When a-Hf₀.₈Al₀.₂O₁.₉ in contact with ML MoSe₂ is calculated with r2SCAN with hybrid band edges (remark: a learned potential made the glass; this method failed its lab check), the conduction band offset (Hf₀.₈Al₀.₂O₁.₉ minus MoSe₂) is 1.876 eV and the valence band offset (barrier for holes from MoSe₂ into Hf₀.₈Al₀.₂O₁.₉) is 2.715 eV. We ran r2SCAN+rVV10 with HSE06 band edges on monolayer MoSSe (Se side down) on Nb2CS2 (remark: this method failed a lab check: a barrier's change between two contacts, against spectra) and found that its n-type Schottky barrier is 1.723 eV and its p-type Schottky barrier is 0.224 eV. When cubic InSb (110) on half-Heusler HoNiSb (110) is calculated with r2SCAN+rVV10 with HSE06 band edges (remark: 4f levels left out), the valence band discontinuity ΔE_v (positive if higher in InSb) is -0.30 eV and the conduction band discontinuity ΔE_c (positive if higher in InSb) is -0.62 eV. When the CuAl₂/AlGaN₂ (0001̄) interface is calculated with r2SCAN with HSE06 band edges (remark: this method failed its lab check), the n-type Schottky barrier is 1.15 eV and the p-type Schottky barrier is 3.03 eV. When the MgSe/MgS₁₋ₓTeₓ (x = 0.1875) heterojunction on MgSe(001) is calculated with HSE06 + SOC, the conduction band discontinuity ΔE_c (positive if higher in MgS₀.₈₁₂₅Te₀.₁₈₇₅) is 0.167 eV, the valence band discontinuity ΔE_v (positive if higher in MgSe) is -0.415 eV, the theoretical bandgap of MgSe is 3.524 eV and the theoretical bandgap of MgS₀.₈₁₂₅Te₀.₁₈₇₅ is 3.276 eV. When the Zr₅Si₃/InP (001) interface is calculated with r2SCAN, the specific interface energy γ_i is -0.38 J/m^2. When a-Zr₀.₉Er₀.₁O₁.₆₇N₀.₁₉ in contact with GaN is calculated with r2SCAN (remark: a learned potential made the glass), the gate insulator density ρ_ins is 5.782 g/cm3 and the high-frequency dielectric constant of the insulator is 4.785. We ran r2SCAN+rVV10 on tetragonal FePt (001)/cubic CdSe (100) (remark: this method failed a lab check: work of separation) and found that its ideal work of separation (W_sep) is 2.31 J/m^2. We ran r2SCAN on the TiSi/InP (001) interface and found that its specific interface energy γ_i is 0.55 J/m^2. We ran r2SCAN+rVV10 with HSE06 band edges on P21 HfZrO4(10-2) [ferroelectric hafnia (210)] on P63mc GaN(11-20) and found that its valence band discontinuity ΔE_v (positive if higher in HfZrO₄) is -1.45 eV and its conduction band discontinuity ΔE_c (positive if higher in HfZrO₄) is 1.07 eV. We ran r2SCAN on Tl on AlN(0001) and found that its specific interface energy γ_i is 2.17 J/m^2. When the YIn₃/Ga₂AsSb (001) interface is calculated with r2SCAN, the specific interface energy γ_i is 0.08 J/m^2. We ran r2SCAN+rVV10 with HSE06 band edges on hexagonal BN (0001) on orthorhombic ScAlN₂ (010) [wurtzite (10-10)] and found that its valence band discontinuity ΔE_v (positive if higher in BN) is -1.86 eV and its conduction band discontinuity ΔE_c (positive if higher in BN) is -0.56 eV. We ran r2SCAN with hybrid band edges on a-Y₀.₈B₀.₂O₁.₅ in contact with GaN (remark: a learned potential made the glass) and found that its valence band offset (barrier for holes from GaN into Y₀.₈B₀.₂O₁.₅) is 1.236 eV. When cubic NiMnSb (100)/tetragonal MnIr (110) is calculated with r2SCAN+rVV10, the ideal work of separation (W_sep) is 3.19 J/m^2, the shortest nearest-neighbor distance across the interface is 2.29 angstrom and the contact potential across the interface is -0.90 eV. When δ-NbN (100) deposited on tetragonal BaTiO₃ (100) is calculated with r2SCAN+rVV10 with HSE06 band edges (remark: this method failed a lab check: a barrier's change between two metals on one substrate), the n-type Schottky barrier is 0.05 eV and the p-type Schottky barrier is 3.23 eV.